First-principles data

compound  space group  case  method  remark  Zr-91 spin-dipolar hyperfine constant A_dip (A∥ = A_iso + 2A_dip) [MHz]
HfZrO4  Pc  Si on Hf's site, polar orthorhombic phase, Hf and Zr in alternate (001) planes, charge -1, spin 1/2, about C1 symmetry, nucleus: Zr with 7 O at 2.09 to 2.29 Å, 3.34 Å from the atom with the most spin  r²SCAN on HSE06 geometries  the isotropic part lacks core polarization; in a test radical the isotropic part was over 25% off the all-electron value  -0.73
monoclinic ZrO2  P21/c  vacancy of O next to a vacancy of O, charge +1, spin 1/2, on the O site with 4 Zr at a mean 2.21 Å and the O site with 3 Zr at a mean 2.09 Å, about C1 symmetry, nucleus: Zr with 6 O at 2.03 to 2.26 Å, with the most spin  HSE06  hardly checked against measurements for such a metal; the orbital term is left out, and may be large; the isotropic part lacks core polarization  -12.9